compound	symmetry	system	theory	remark	result
BiSbSeTe2	-	sheet, bilayer, 0° twist, Te atop Se	DFT-LDA	doubtful	CBM depth below vacuum 4.7 eV
CsKSn2I6	P4/mmm	1 + 1 superlattice	BLYP	-	formation energy from the elements -1.0 eV atom⁻¹
SnS2	-	sheet, bilayer, 180° twist, S on top of S	HSE06 hybrid DFT	-	computed Eg 2.3 eV
RuRhCo2	P3m1	-	DFT (PBE)	doubtful: it includes the strain energy of another functional's geometry	formation energy from the elements 0.1 eV atom⁻¹